{"formula": "tetragonal CuAlTe2", "sg": "I-42d", "xc": "r2SCAN + spin-orbit coupling", "intrinsic electrical conductivity in the a direction divided by the relaxation time at 900 K [×10¹⁸ per Ω m s]": 0.00063, "intrinsic c-axis conductivity per unit relaxation time (σ_c/τ) at T = 900 K [×10¹⁸ per Ω m s]": 0.00063}
{"formula": "Sr2Bi", "sg": "I4/mmm", "xc": "HSE06 + spin-orbit coupling", "undoped conductivity σ divided by scattering time τ at 300 K [×10¹⁸ per Ω m s]": 7.4, "undoped conductivity σ divided by scattering time τ at 600 K [×10¹⁸ per Ω m s]": 12, "undoped conductivity σ divided by scattering time τ at 900 K [×10¹⁸ per Ω m s]": 15}